Y3Ni7B2 (P6_3/mmc), r2SCAN-optimized geometry; PBEsol + Boltzmann transport with a constant relaxation time (remark: the same calculation in r2SCAN missed its lab check on Hall coefficients for a constant mean free path); ordinary RH at 295 K (H ∥ a, low-field limit, negative if electron-like): -4.28 ×10⁻¹⁰ m³/C; weak-field ordinary Hall constant at 295 K for a c-axis field (positive if hole-like): -3.15 ×10⁻¹⁰ m³/C; ordinary Hall effect (OHE) coefficient averaged over orientations at 295 K (weak field, negative for electrons): -3.90 ×10⁻¹⁰ m³/C